First-principles data

Formula; Symmetry; Theory; Result
MnAuHg; I4mm; DFT-r2SCAN; "site magnetic moment (max.) 4.31 μ_B; magnetization 0.96 T; abs(P(EF)) 22 %; energy advantage of parallel spin alignment over the best alternative arrangement 48 meV per magnetic atom"
KMo2O5; C2/m; DFT-r2SCAN; E_f -2.05 eV atom⁻¹